{"compound": "MnCoPd3Fe3", "space_group": "P-4m2, No. 115", "method": "GGA-PBEsol", "density of states within about 0.2 eV of the Fermi level [states/eV per atom]": 0.689, "spin polarisation near the Fermi level [%]": -50.07, "largest spin moment on one atom [μB]": 3.503}
{"compound": "MgZn3P2S", "space_group": "P4/mmm, No. 123", "method": "AM05", "density of states within about 0.2 eV of the Fermi level [states/eV per atom]": 0.357}
{"compound": "TiVGeSi3", "space_group": "C2", "method": "GGA-PBE", "density of states within about 0.2 eV of the Fermi level [states/eV per atom]": 0.352}
{"compound": "Ag3CuCo2Sn2", "space_group": "Amm2", "system": "+1.5% uniaxial strain along [100]", "method": "GGA-PBEsol", "density of states within about 0.2 eV of the Fermi level [states/eV per atom]": 0.762, "spin polarisation near the Fermi level [%]": -48.31, "largest spin moment on one atom [μB]": 1.251, "energy relative to the unstrained cell [meV/atom]": 1.337, "uniaxial stress, positive in tension [GPa]": 1.895}
{"compound": "TaWCo6", "space_group": "P-6m2, No. 187", "system": "uniaxially strained by -2% along [0001]", "method": "DFT-LDA", "density of states within about 0.2 eV of the Fermi level [states/eV per atom]": 0.925}
{"compound": "Nb2W3C2N3", "space_group": "Pm, No. 6", "system": "+1% (010) biaxial strain", "method": "TPSS", "density of states within about 0.2 eV of the Fermi level [states/eV per atom]": 0.171}
{"compound": "NbTiSi4", "space_group": "F222, No. 22", "method": "optB88-vdW", "density of states within about 0.2 eV of the Fermi level [states/eV per atom]": 0.260}
{"compound": "Al", "space_group": "Fm-3m", "system": "at 9 GPa", "method": "DFT-LDA", "density of states within about 0.2 eV of the Fermi level [states/eV per atom]": 0.358, "mean Fermi velocity [10⁵ m/s]": 14.73}